When the neutral Na vacancy (V_Na) in PtNaRbAs₂ (C2/c, monoclinic) (30-atom supercell, elemental reference states) is calculated with HSE06 hybrid DFT (remark: doubtful: it includes the strain energy of another functional's geometry), the defect formation enthalpy ΔH_f is 1.60 eV.